DFT results

Crystal & Case & Method & Remark & Result \\
\hline
amorphous In-Zn mixed oxide with a molar In-to-Zn ratio of 2:1 & O atom (bonded to 1 In and 3 Zn; 3.87 Å from the defect) at interstitial H (charge -1; as a hydroxyl; nearest metals Zn at 2.5 Å, Zn at 2.6 Å, In at 2.6 Å, In at 2.6 Å and In at 2.8 Å) & r²SCAN & such values missed their lab check; a learned potential made the glass; it may ionize in a larger cell; metals trap two of the electrons, and in HSE06 such forms are almost never as stable as charge +1; includes a lasting rearrangement of the glass & ¹⁷O quadrupole coupling constant (C_Q) -3.08 MHz; electric-field-gradient (EFG) asymmetry η 0.15 \\
non-crystalline In–Ga–Zn oxide with [In]:[Ga]:[Zn] = 5:1:6 & O atom (bonded to 3 In and 1 Zn; 2.99 Å from the defect) at interstitial H (charge +1; as a hydroxyl; nearest metals Zn at 2.5 Å, In at 2.5 Å, Ga at 2.6 Å, Zn at 2.7 Å and Zn at 3.0 Å) & LAK on r2SCAN geometries & such values missed their lab check; a learned potential made the glass; includes a lasting rearrangement of the glass & ¹⁷O quadrupole coupling constant (C_Q) -2.04 MHz \\
non-crystalline In–Ga–Zn oxide with [In]:[Ga]:[Zn] = 2:1:1 & O atom (bonded to 2 In and 1 Zn at 1.97 to 2.12 Å), sample 1, generated by quenching, no defect introduced & r²SCAN & such values missed their lab check; a learned potential made the glass & ¹⁷O quadrupole coupling constant (C_Q) 5.93 MHz; electric-field-gradient (EFG) asymmetry η 0.15 \\
non-crystalline In–Ga–Zn oxide with [In]:[Ga]:[Zn] = 3:1:2 & O atom (bonded to 2 In and 1 Ga; 3.05 Å from the defect) at interstitial H (charge -1; as H on metal; nearest metals In at 1.7 Å, In at 3.1 Å, In at 3.3 Å, Ga at 3.6 Å and Zn at 3.7 Å) & r²SCAN & such values missed their lab check; a learned potential made the glass; usually not the lowest form at this charge & ¹⁷O quadrupole coupling constant (C_Q) 5.21 MHz; electric-field-gradient (EFG) asymmetry η 0.53 \\
non-crystalline InGaZnO4 & O atom (bonded to 2 Ga and 1 Zn; 3.39 Å from the defect) at an O vacancy holding two H (charge +2; as one H on metal and a hydroxyl; the missing O was bonded to 3 In and 1 Zn; nearest metals In at 2.0 Å, In at 2.3 Å, In at 2.4 Å, Zn at 2.4 Å and Zn at 3.0 Å) & HSE06 on r2SCAN geometries & such values missed their lab check; a learned potential made the glass & ¹⁷O quadrupole coupling constant (C_Q) 4.76 MHz \\
amorphous In-Ga-Zn oxide (In:Ga:Zn = 1:2:1) & O atom (bonded to 1 In, 1 Ga and 1 Zn; 2.98 Å from the defect) at an O vacancy (charge +2; the missing O was bonded to 2 Ga and 1 Zn; nearest metals Zn at 2.2 Å, Ga at 2.3 Å, Ga at 2.6 Å, Zn at 3.3 Å and Zn at 3.5 Å) & LAK on r2SCAN geometries & such values missed their lab check; a learned potential made the glass & ¹⁷O quadrupole coupling constant (C_Q) -3.95 MHz \\
amorphous In-Ga mixed oxide with a molar In-to-Ga ratio of 1:1 & O atom (bonded to 3 In and 1 Ga; 3.33 Å from the defect) at an O vacancy holding one H (charge -1; as H on metal; the missing O was bonded to 3 In and 1 Ga; nearest metals Ga at 1.7 Å, In at 1.8 Å, In at 2.5 Å, Ga at 3.6 Å and Ga at 3.7 Å) & r²SCAN & such values missed their lab check; a learned potential made the glass; metals trap two of the electrons, and in HSE06 such forms are almost never as stable as charge +1 & ¹⁷O quadrupole coupling constant (C_Q) -1.37 MHz; electric-field-gradient (EFG) asymmetry η 0.85 \\
amorphous In-Zn mixed oxide with a molar In-to-Zn ratio of 1:3 & O atom (bonded to 4 Zn; 2.71 Å from the defect) at an O vacancy (charge 0; the missing O was bonded to 2 In and 1 Zn; nearest metals Zn at 1.6 Å, In at 1.9 Å, In at 2.3 Å, Zn at 2.7 Å and Zn at 3.1 Å) & LAK on r2SCAN geometries & such values missed their lab check; a learned potential made the glass; it may ionize in a larger cell & ¹⁷O quadrupole coupling constant (C_Q) 2.87 MHz \\
amorphous In-Ga-Zn oxide (In:Ga:Zn = 4:2:3) & O atom (bonded to 1 In and 3 Zn at 1.93 to 2.14 Å), defect-free, quenched sample 6 & LAK on r2SCAN geometries & such values missed their lab check; a learned potential made the glass & ¹⁷O quadrupole coupling constant (C_Q) -1.72 MHz \\
non-crystalline In2O3 & O atom (bonded to 4 In at 2.11 to 2.23 Å), sample 4, generated by quenching, no defect introduced & r2SCAN with semicore states & such values missed their lab check; a learned potential made the glass & ¹⁷O quadrupole coupling constant (C_Q) 1.87 MHz \\
amorphous In-Ga-Zn oxide (In:Ga:Zn = 1:1:2) & O atom (bonded to 2 Ga and 1 Zn; 3.53 Å from the defect) at an O vacancy (charge 0; the missing O was bonded to 2 Ga and 1 Zn; nearest metals Ga at 1.5 Å, Ga at 1.8 Å, Ga at 3.2 Å, Zn at 3.3 Å and Zn at 3.4 Å) & LAK on r2SCAN geometries & such values missed their lab check; a learned potential made the glass; includes a lasting rearrangement of the glass & ¹⁷O quadrupole coupling constant (C_Q) 6.17 MHz \\
non-crystalline In–Ga–Zn oxide with [In]:[Ga]:[Zn] = 1:3:6 & O atom (bonded to 1 In, 1 Ga and 1 Zn at 1.85 to 2.30 Å), sample 4, generated by quenching, no defect introduced & r2SCAN with semicore states & such values missed their lab check; a learned potential made the glass & ¹⁷O quadrupole coupling constant (C_Q) 4.18 MHz \\